Calculated properties

compound & symmetry & method & remark & net magnetization [Bohr magnetons per atom] \\
\hline
CuAgC & P2/m & r2SCAN & - & 0.0 \\
Ti$_{2}$LiNaH$_{2}$F$_{12}$ & No. 15 & r2SCAN & - & 0.0 \\
SnSc$_{2}$S$_{4}$ & No. 10 & r2SCAN+rVV10 & - & 0.0 \\
TaTi$_{2}$O$_{6}$ & No. 113 & r2SCAN+U & - & 0.1 \\
FePb2Sb & I4/mmm & r2SCAN+rVV10 & the magnetic order is undecided & 0.0 \\
InNaTe$_{2}$ & No. 122 & r2SCAN+rVV10 & - & 0.0 \\
SrPbSb2O8 & P-1 & r2SCAN & - & 0.0 \\
BiAuW$_{5}$ & No. 10 & r2SCAN & - & 0.0 \\